Calculated properties

[LAK] Ge7Si5 (P1), neutral vacant silicon site (Va_Si) (next to 4 Ge), 36-atom simulation cell: computed widest gap in the density of states around E_F = 0.526 eV, computed gap between the highest occupied and lowest unoccupied levels = 0.000 eV